According to r2SCAN, CdSnO2 [P21/m] has a mean electron effective mass of 0.42 electron masses.
According to GLLB-SC, WSSe [Cm] (+3% uniaxial strain along [010], other dimensions held) has a mean electron effective mass of 0.49 electron masses.
According to revTPSS, BaPbZr2O6 [I-42m] (remark: doubtful) has a mean electron effective mass of 0.46 electron masses.
According to LDA, InPS4 [I-4] has a mean electron effective mass of 0.41 electron masses.